Within r²SCAN+rVV10, monolayer GeS in the SnS structure (at -2% biaxial strain, uniform polarization reversal at fixed lattice, s is the path length over all atoms) (remark: not checked against measurements; the gap closes away from the polar form, so it's sensitive to the k-mesh) is found to have a relative energy at path length s = 0.19 Å (initial state taken as zero) of 66.7 meV per 4-atom cell, a relative energy at path length s = 0.4 Å (initial state taken as zero) of 345.8 meV per 4-atom cell, a relative energy at path length s = 0.64 Å (initial state taken as zero) of 548.4 meV per 4-atom cell, a relative energy at path length s = 0.98 Å (initial state taken as zero) of 307.9 meV per 4-atom cell and a relative energy at path length s = 1.35 Å (initial state taken as zero) of 253.2 meV per 4-atom cell.